[r2SCAN] Eu-doped polar orthorhombic Hf0.5Zr0.5O2 (Pca2₁) with Eu on 18.8% of cation sites and charge-compensating vacancies on 4.69% of O sites, cell and ions relaxed to zero stress, single Hf13Zr13Eu6O61 SQS cell, single-domain state, 1 along the long axis, 3 along P measured from the fluorite phase (remark: not checked against measurements; the polar phase is strongly distorted; a more distorted form of the stress-free polar phase is lower): piezoelectric constant e33 = -0.53 C/m², piezoelectric constant e31 = -0.04 C/m², piezoelectric constant e32 = -0.51 C/m², piezoelectric constant e15 = 0.03 C/m², piezoelectric constant e24 = 0.61 C/m²
[r2SCAN+rVV10] Li-Nb co-doped wurtzite GaN with 12.5% Li and 12.5% Nb on the cation sites, zero pressure, one Ga36Li6Nb6N48 SQS, single-domain state (remark: not checked against measurements; the gap is narrow, which makes responses unsure; functionals disagree widely): piezoelectric constant e33 = -0.10 C/m²
[HSE06] wurtzite AlN doped with 2.08% B on the cation sites, zero pressure, one Al47BN48 SQS, single-domain state (remark: not checked against measurements): piezoelectric constant e33 = 1.52 C/m², piezoelectric constant e31 = -0.59 C/m², piezoelectric constant e15 = -0.30 C/m², piezoelectric constant e31,f of a clamped film = -1.03 C/m²
[LDA] polar orthorhombic (Pca21) ZrO2 with Ce on 12.5% of the cation sites, stress-free, one quasi-random Zr28Ce4O64 cell, single domain, axis 1 the long one and 3 along the polarization as counted from fluorite (remark: not checked against measurements): piezoelectric constant e33 = -1.90 C/m², piezoelectric constant e31 = -0.81 C/m², piezoelectric constant e32 = -1.53 C/m², piezoelectric constant e15 = -0.06 C/m², piezoelectric constant e24 = 0.80 C/m²
[LDA] polar orthorhombic (Pca21) HfO2 with La on 3.12% of the cation sites, Sc on 3.12% of the cation sites and compensating vacancies on 1.56% of the O sites, stress-free, one quasi-random Hf30LaScO63 cell, single domain, axis 1 the long one and 3 along the polarization as counted from fluorite (remark: not checked against measurements): piezoelectric constant e33 = -1.51 C/m², piezoelectric constant e31 = -1.17 C/m², piezoelectric constant e32 = -1.49 C/m², piezoelectric constant e15 = -0.15 C/m², piezoelectric constant e24 = 0.63 C/m²
[PBEsol] FE o-phase HfO2 (Pca2_1) containing substitutional Y (12.5% of cations, filling adjacent bc cation planes in turn) and compensating O vacancies (3.12% of O sites), fully relaxed Hf28Y4O62 supercell, single-domain, x_1 along the long axis and x_3 along P, with P referenced to fluorite (remark: not checked against measurements): piezoelectric constant e33 = -1.08 C/m², piezoelectric constant e31 = -0.59 C/m², piezoelectric constant e32 = -1.20 C/m², piezoelectric constant e15 = -0.04 C/m², piezoelectric constant e24 = 0.77 C/m²
[LDA] wurtzite AlN alloyed with B at 8.33% of cation sites, with B filling contiguous (0001) planes in turn, monodomain state, Al44B4N48 cell at its equilibrium lattice parameters (remark: not checked against measurements): piezoelectric constant e33 = 1.66 C/m², piezoelectric constant e31 = -0.60 C/m², piezoelectric constant e15 = -0.32 C/m², piezoelectric constant e31,f of a clamped film = -1.11 C/m²
[r2SCAN+rVV10] wurtzite AlN doped with 8.33% Sc on the cation sites, (0001) thin film under -3% biaxial strain, one quasirandom Al44Sc4N48 supercell, monodomain state (remark: not checked against measurements): piezoelectric constant e33 = 1.11 C/m², piezoelectric constant e31 = -0.78 C/m², piezoelectric constant e15 = -0.53 C/m², piezoelectric constant e31,f of a clamped film = -1.11 C/m²
[r2SCAN+rVV10] Al-doped polar orthorhombic Hf0.5Zr0.5O2 (Pca2₁) with Al on 6.25% of cation sites and charge-compensating vacancies on 1.56% of O sites, biaxially strained (-2%) (001) film, one Hf15Zr15Al2O63 special quasi-random supercell, monodomain state, direction 1 the long axis and direction 3 the polar axis, with P measured from fluorite (remark: not checked against measurements): piezoelectric constant e33 = -0.63 C/m², piezoelectric constant e31 = -0.76 C/m², piezoelectric constant e32 = -1.50 C/m², piezoelectric constant e15 = -0.06 C/m², piezoelectric constant e24 = 0.97 C/m²
[r2SCAN] polar orthorhombic (Pca21) ZrO2 with Sn on 3.12% of the cation sites, stress-free, one quasi-random Zr31SnO64 cell, single domain, axis 1 the long one and 3 along the polarization as counted from fluorite (remark: not checked against measurements): piezoelectric constant e33 = -1.72 C/m², piezoelectric constant e31 = -2.39 C/m², piezoelectric constant e32 = -2.07 C/m², piezoelectric constant e15 = -0.37 C/m², piezoelectric constant e24 = 0.67 C/m²
[PBEsol] wurtzite Al0.75Sc0.25N with 4.17% Mg on the cation sublattice and 4.17% O on the anion sublattice, zero pressure, one Al34Sc12Mg2N46O2 SQS, single-domain state (remark: not checked against measurements): piezoelectric constant e33 = 2.46 C/m², piezoelectric constant e31 = -0.78 C/m², piezoelectric constant e15 = -0.29 C/m², piezoelectric constant e31,f of a clamped film = -2.25 C/m²
[PBEsol] o-Hf0.5Zr0.5O2 (Pca2₁, polar), biaxially strained (0%) (011) film, one Hf16Zr16O64 special quasi-random supercell, monodomain state, direction 1 the long axis and direction 3 the polar axis, with P measured from fluorite (remark: not checked against measurements): piezoelectric constant e33 = -1.43 C/m², piezoelectric constant e31 = -1.54 C/m², piezoelectric constant e32 = -1.58 C/m², piezoelectric constant e15 = -0.24 C/m², piezoelectric constant e24 = 0.73 C/m²
[LDA] wurtzite GaN doped with 16.7% In on the cation sites, (0001) thin film under -2% biaxial strain, one quasirandom Ga40In8N48 supercell, monodomain state (remark: not checked against measurements): piezoelectric constant e33 = 0.68 C/m², piezoelectric constant e31 = -0.69 C/m², piezoelectric constant e15 = -0.45 C/m², piezoelectric constant e31,f of a clamped film = -0.88 C/m²
[HSE06] polar orthorhombic (Pca21) HfO2 with Zr on 75% of the cation sites, stress-free, one quasi-random Zr24Hf8O64 cell, single domain, axis 1 the long one and 3 along the polarization as counted from fluorite (remark: not checked against measurements): piezoelectric constant e33 = -1.38 C/m², piezoelectric constant e31 = -1.96 C/m², piezoelectric constant e32 = -1.69 C/m², piezoelectric constant e15 = -0.32 C/m², piezoelectric constant e24 = 0.62 C/m²
[r2SCAN] wurtzite GaN with Er on 16.7% of the cation sites, stress-free, one quasi-random Ga40Er8N48 cell, single domain (remark: not checked against measurements): piezoelectric constant e33 = 1.22 C/m², piezoelectric constant e31 = -0.51 C/m², piezoelectric constant e15 = -0.30 C/m², piezoelectric constant e31,f of a clamped film = -0.99 C/m²
[r2SCAN+rVV10] wurtzite GaN doped with 16.7% B on the cation sites, (0001) thin film under +1% biaxial strain, one quasirandom Ga40B8N48 supercell, monodomain state (remark: not checked against measurements; linear only in small strains; functionals disagree widely): piezoelectric constant e33 = -1.12 C/m²
[PBEsol] Pca21-phase HfO2 doped with 6.25% Y and 3.12% Ti (cation-site basis) and containing 1.56% compensating O vacancies (O-site basis), cell and ions relaxed to zero stress, single Hf29Y2TiO63 SQS cell, single-domain state, 1 along the long axis, 3 along P measured from the fluorite phase (remark: not checked against measurements): piezoelectric constant e33 = -1.17 C/m², piezoelectric constant e31 = -1.46 C/m², piezoelectric constant e32 = -1.29 C/m², piezoelectric constant e15 = -0.16 C/m², piezoelectric constant e24 = 0.71 C/m²
[PBEsol] polar orthorhombic (Pca21) HfO2 with Sc on 6.25% of the cation sites and compensating vacancies on 1.56% of the O sites, (111) film at 0% biaxial strain, one quasi-random Hf30Sc2O63 cell, single domain, axis 1 the long one and 3 along the polarization as counted from fluorite (remark: not checked against measurements): piezoelectric constant e33 = -1.13 C/m², piezoelectric constant e31 = -1.34 C/m², piezoelectric constant e32 = -1.30 C/m², piezoelectric constant e15 = -0.19 C/m², piezoelectric constant e24 = 0.66 C/m²
[r2SCAN+rVV10] Ti-doped polar orthorhombic ZrO2 (Pca2₁) with Ti on 6.25% of cation sites, biaxially strained (-3%) (111) film, one Zr30Ti2O64 special quasi-random supercell, monodomain state, direction 1 the long axis and direction 3 the polar axis, with P measured from fluorite (remark: not checked against measurements): piezoelectric constant e33 = -2.77 C/m², piezoelectric constant e31 = -1.43 C/m², piezoelectric constant e32 = -2.51 C/m², piezoelectric constant e15 = -0.21 C/m², piezoelectric constant e24 = 0.83 C/m²
[LDA] wurtzite AlN with 4.17% Mg on the cation sublattice and 4.17% O on the anion sublattice, zero pressure, one Al46Mg2N46O2 SQS, single-domain state (remark: not checked against measurements): piezoelectric constant e33 = 1.69 C/m², piezoelectric constant e31 = -0.67 C/m², piezoelectric constant e15 = -0.37 C/m², piezoelectric constant e31,f of a clamped film = -1.22 C/m²
[LDA] Pca2₁ Hf0.5Zr0.5O2 with 12.5% Al on cation sites and 6.25% F on anion sites, cell and ions relaxed to zero stress, single Hf14Zr14Al4O60F4 SQS cell, single-domain state, 1 along the long axis, 3 along P measured from the fluorite phase (remark: not checked against measurements; a more distorted form of the stress-free polar phase is lower): piezoelectric constant e33 = -1.63 C/m², piezoelectric constant e31 = -1.84 C/m², piezoelectric constant e32 = -1.62 C/m², piezoelectric constant e15 = -0.36 C/m², piezoelectric constant e24 = 0.69 C/m²
[r2SCAN+rVV10] Ca-doped polar orthorhombic Hf0.5Zr0.5O2 (Pca2₁) with Ca on 6.25% of cation sites and charge-compensating vacancies on 3.12% of O sites, biaxially strained (-2%) (111) film, one Hf15Zr15Ca2O62 special quasi-random supercell, monodomain state, direction 1 the long axis and direction 3 the polar axis, with P measured from fluorite (remark: not checked against measurements): piezoelectric constant e33 = -1.81 C/m², piezoelectric constant e31 = -0.60 C/m², piezoelectric constant e32 = -1.91 C/m², piezoelectric constant e15 = -0.13 C/m², piezoelectric constant e24 = 0.62 C/m²
[r2SCAN+rVV10] wurtzite Al0.67Sc0.33N with Y on 8.33% of the cation sites, (0001) film at +1% biaxial strain, one quasi-random Al28Sc16Y4N48 cell, single domain (remark: not checked against measurements): piezoelectric constant e33 = 2.94 C/m², piezoelectric constant e31 = -0.75 C/m², piezoelectric constant e15 = -0.21 C/m², piezoelectric constant e31,f of a clamped film = -2.96 C/m²
[r2SCAN+rVV10] polar orthorhombic (Pca21) HfO2 with Y on 6.25% of the cation sites and compensating vacancies on 1.56% of the O sites, (111) film at -3% biaxial strain, one quasi-random Hf30Y2O63 cell, single domain, axis 1 the long one and 3 along the polarization as counted from fluorite (remark: not checked against measurements): piezoelectric constant e33 = -1.99 C/m², piezoelectric constant e31 = -0.78 C/m², piezoelectric constant e32 = -1.61 C/m², piezoelectric constant e15 = -0.04 C/m², piezoelectric constant e24 = 0.76 C/m²
[PBEsol] wurtzite Ga0.75Sc0.25N doped with 2.08% Lu on the cation sites, zero pressure, one Ga35Sc12LuN48 SQS, single-domain state (remark: not checked against measurements): piezoelectric constant e33 = 1.54 C/m², piezoelectric constant e31 = -0.51 C/m², piezoelectric constant e15 = -0.27 C/m², piezoelectric constant e31,f of a clamped film = -1.23 C/m²
[LDA] polar orthorhombic (Pca21) HfO2 with Sc on 3.12% of the cation sites and Nb on 3.12% of the cation sites, cell and ions relaxed to zero stress, single Hf30ScNbO64 SQS cell, single-domain state, 1 along the long axis, 3 along P measured from the fluorite phase (remark: not checked against measurements): piezoelectric constant e33 = -1.45 C/m², piezoelectric constant e31 = -1.33 C/m², piezoelectric constant e32 = -1.38 C/m², piezoelectric constant e15 = -0.18 C/m², piezoelectric constant e24 = 0.72 C/m²
[HSE06] wurtzite AlN doped with 41.7% Sc on the cation sites, zero pressure, one Al28Sc20N48 SQS, single-domain state (remark: functionals disagree widely): piezoelectric constant e33 = 2.86 C/m²
[r2SCAN+rVV10] Li-B co-doped wurtzite ZnO with 4.17% Li and 4.17% B on the cation sites, zero pressure, one Zn44Li2B2O48 SQS, single-domain state (remark: not checked against measurements): piezoelectric constant e33 = 1.28 C/m², piezoelectric constant e31 = -0.64 C/m², piezoelectric constant e15 = -0.51 C/m², piezoelectric constant e31,f of a clamped film = -1.29 C/m²
[LDA] Ba-doped polar orthorhombic ZrO2 (Pca2₁) with Ba on 3.12% of cation sites and charge-compensating vacancies on 1.56% of O sites, biaxially strained (-3%) (001) film, one Zr31BaO63 special quasi-random supercell, monodomain state, direction 1 the long axis and direction 3 the polar axis, with P measured from fluorite (remark: not checked against measurements; functionals disagree widely): piezoelectric constant e33 = -1.08 C/m²
[r2SCAN] In-doped polar orthorhombic ZrO2 (Pca2₁) with In on 6.25% of cation sites and charge-compensating vacancies on 1.56% of O sites, biaxially strained (0%) (001) film, one Zr30In2O63 special quasi-random supercell, monodomain state, direction 1 the long axis and direction 3 the polar axis, with P measured from fluorite (remark: not checked against measurements): piezoelectric constant e33 = -1.21 C/m², piezoelectric constant e31 = -1.68 C/m², piezoelectric constant e32 = -1.60 C/m², piezoelectric constant e15 = -0.20 C/m², piezoelectric constant e24 = 0.70 C/m²
[HSE06] ZnO:Se (wurtzite, 8.33% of anion sites substituted), monodomain state, Zn48O44Se4 cell at its equilibrium lattice parameters (remark: not checked against measurements): piezoelectric constant e33 = 1.11 C/m², piezoelectric constant e31 = -0.49 C/m², piezoelectric constant e15 = -0.40 C/m², piezoelectric constant e31,f of a clamped film = -0.99 C/m²
[PBEsol] polar orthorhombic (Pca21) HfO2 with Mg on 3.12% of the cation sites and compensating vacancies on 1.56% of the O sites, (001) film at -2% biaxial strain, one quasi-random Hf31MgO63 cell, single domain, axis 1 the long one and 3 along the polarization as counted from fluorite (remark: not checked against measurements): piezoelectric constant e33 = -0.59 C/m², piezoelectric constant e31 = -0.68 C/m², piezoelectric constant e32 = -1.38 C/m², piezoelectric constant e15 = -0.01 C/m², piezoelectric constant e24 = 0.80 C/m²